First-principles data

HSE06 + spin-orbit coupling gives electrons as charge carriers in rhombohedral WTeO₆ (R3̄, rhombohedral) a highest power factor over relaxation time (300 K) of 9.5 ×10¹⁰ W/(m K² s), a highest power factor over relaxation time (600 K) of 26 ×10¹⁰ W/(m K² s) and a highest power factor over relaxation time (900 K) of 45 ×10¹⁰ W/(m K² s).

r²SCAN+rVV10 gives monoclinic rubidium iron sulfide (RbFeS₂) (C2/c, monoclinic) a vibrational free energy (50 K) of 34 meV/atom, a vibrational free energy (100 K) of 29 meV/atom, a vibrational free energy (200 K) of 8 meV/atom, a vibrational free energy (298 K) of -24 meV/atom, a vibrational free energy (600 K) of -162 meV/atom and a vibrational free energy (1000 K) of -404 meV/atom.

DFT (r2SCAN) gives rhombohedral lithium yttrium sulfide (LiYS₂) (R3̄m, rhombohedral) an energy above hull of 0.0 meV/atom, a cohesive energy of 5.02 eV/atom and a density of 3.25 g/cm³.

r²SCAN+rVV10 predicts that cubic BaSi₂S₅ (Fd3̄m, cubic) has a volume of 25 Å³/atom.

r²SCAN+U predicts that RbFeCl3 (C2/c) has a highest phonon frequency of 290 cm-1, a highest longitudinal phonon frequency at gamma of 290 cm-1, a mean phonon frequency of 133 cm-1, a Debye temperature of the mean phonon frequency of 254 K, a widest phonon gap of 0 cm-1 and a zero point energy of 24.7 meV/atom.

DFT (r2SCAN) gives YZnF5 (C2/c) a mean on site force constant (Y) of 272 N/m, a mean on site force constant (Zn) of 191 N/m and a mean on site force constant (F) of 107 N/m.

HSE06 + spin-orbit coupling gives valence-band holes in monoclinic niobium tungsten oxide (Nb₁₂WO₃₃) (C2, monoclinic) (remark: The holes are so heavy that they may hop rather than move in bands, which the calculation assumes) a Seebeck coefficient at 300 K (doping 1e+18 per cm³) of 695 μV/K, a Seebeck coefficient at 300 K (doping 1e+19 per cm³) of 497 μV/K, a Seebeck coefficient at 300 K (doping 1e+20 per cm³) of 299 μV/K and a Seebeck coefficient at 300 K (doping 1e+21 per cm³) of 112 μV/K.

DFT (r2SCAN) predicts that monoclinic lanthanum yttrium oxide (La₃Y₁₃O₂₄) (C2, monoclinic) has a rms displacement at 298 K (La, a) of 0.067 Å, a rms displacement at 298 K (La, b) of 0.068 Å, a rms displacement at 298 K (La, c) of 0.066 Å, a rms displacement at 298 K (Y, a) of 0.065 Å, a rms displacement at 298 K (Y, b) of 0.064 Å and a rms displacement at 298 K (Y, c) of 0.065 Å.